DFT results

| crystal | space group | functional | result |
|---|---|---|---|
| ScInS2 | No. 166 | MACE-MPA-0+D3(BJ) (machine-learned potential) | incompressibility 48 GPa |
| Y2S2Se | Immm | r²SCAN | formation enthalpy -2.4 eV/atom |